Computed values

formula  space group  system  experiment  method  remark  result
tetragonal Rh2TaHf3  P4/mmm  -  -  DFT (PBEsol)  -  density of states within about 0.2 eV of the Fermi energy 0.653 states/eV per atom
tetragonal WZr4Ge3  I4/mcm  -  -  r²SCAN+rVV10  -  density of states within about 0.4 eV of the Fermi energy 0.524 states/eV per atom
orthorhombic SnCd2O4  -  Ir_Cd, 1 of 8 replaced  -  TASK  -  computed largest energy gap near the Fermi level 0.972 eV; computed highest occupied to lowest unoccupied eigenvalue gap 0.000 eV
MgSc2Zn  P4/mmm  (110) surface, 9.4 Å film  -  HSE06 hybrid DFT  doubtful: it includes the strain energy of another functional's geometry  E_surf 1.29 J/m²
rhombohedral Ni  R-3m  -  Ni (Fm-3m): band gap 0 eV (a metal, no gap)  HISS  -  computed VBM–CBM gap 0.00 eV
rhombohedral Y8CSe3S4  R-3m  neutral Y_i, 32-atom host supercell, chemical potentials taken from the elemental phases  -  DFT-LDA  doubtful: it includes the strain energy of another functional's geometry  energy of formation 3.42 eV
rhombohedral ordered HfGa0.5Al1.5  R-3m  Zr_Hf, 1 of 8 replaced  -  DFT-LDA  doubtful: it includes the strain energy of another functional's geometry  energy of substitution -0.31 eV
C15 Co2Ta  -  Ti_Co, 6.25% Ti doping  -  PBEsol+SOC  -  density of states within about 0.4 eV of the Fermi energy 1.445 states/eV per atom; total spin magnetic moment of the cell 3.479 μ_B; highest spin magnetic moment among all atomic sites 0.390 μ_B; magnitude of the largest atomic orbital magnetic moment 0.043 μ_B
cubic GaPdBa  P213  -  -  r²SCAN+SOC  -  density of states within about 0.4 eV of the Fermi energy 0.641 states/eV per atom
monoclinic ordered Ba0.5Sr0.5Hf0.5Zr0.5O3  P21  -  -  LC-ωPBE  -  computed largest energy gap near the Fermi level 10.81 eV; computed highest occupied to lowest unoccupied eigenvalue gap 10.81 eV
orthorhombic GaAuCa2 (0 1 0) surface  Amm2  thickness t = 4.1 Å  -  HSE06 hybrid DFT  -  computed VBM–CBM gap 0.00 eV
SnLiBr3  -  neutral V_Li in a sheet, supercell size: 20 atoms  -  r2SCAN meta-GGA  -  thickness t measured between outermost atomic centres 8.272 Å; avg. 1NN radial relaxation around the defect (+ outward, − inward) 0.231 Å; maximum atomic displacement in the host lattice 1.043 Å
tetragonal In6Pt4Ba (0 0 1) surface  I-42m  thickness t = 14.9 Å  -  optB88-vdW  -  density of states within about 0.2 eV of the Fermi energy 0.487 states/eV per atom
tetragonal AlPtCoIr  P4mm  -  -  r2SCAN meta-GGA  -  a-axis lattice constant 2.802 Å; cell length c 6.901 Å
orthorhombic Al4FeLa (0 0 1) surface  Pmma  thickness t = 20.7 Å  -  DFT (PBEsol)  -  density of states within about 0.2 eV of the Fermi energy 0.669 states/eV per atom
Cd2Hg2Se3Te  R3m  Sb substituting for Te, 1 in 4  -  DFT (PBEsol)  doubtful: the moment doesn't fit the electron count, so bands are partly filled on this k-mesh  total spin magnetic moment of the cell 0.632 μ_B; highest spin magnetic moment among all atomic sites 0.123 μ_B